Simulation summary

- activated complex in the gas-phase protolytic reaction between W(CH3)6 and N2H4 that yields W(NH2NH)(CH3)5 and CH4, singlet path: ωB97X-D3(BJ) breaking W–C bond length 2.42 Å, W–C Mayer BO (bond being broken) 0.71, breaking H–N bond length 1.22 Å, H–N Mayer BO (bond being broken) 0.46, d(W–N) of the forming bond 2.25 Å, W–N Mayer bond order (forming bond) 1.03
- the gas-phase silylation W(CH3)6 + SiH4 → W(SiH3)(CH3)5 + CH4: ωB97X-D3(BJ) bond length r(W–C) (reactant 1, reacting bond) 2.13 Å, Mayer bond order of the reacting W-C bond in the first reactant 1.09, q(W) (Hirshfeld, reactant 1) 0.64 e, H–Si bond length (reacting bond, second reactant) 1.48 Å, Mayer bond order of the reacting H-Si bond in the second reactant 0.96
- homogeneous gas-phase protolytic reaction between W(CH3)4(OH)2 and H2O producing W(CH3)3(OH)3 and CH4: ωB97X-D3(BJ) bond length r(W–C) (reactant 1, reacting bond) 2.18 Å, Mayer bond order of the reacting W-C bond in the first reactant 1.04, q(W) (Hirshfeld, reactant 1) 0.70 e, H–O bond length (reacting bond, second reactant) 0.96 Å, Mayer bond order of the reacting H-O bond in the second reactant 1.00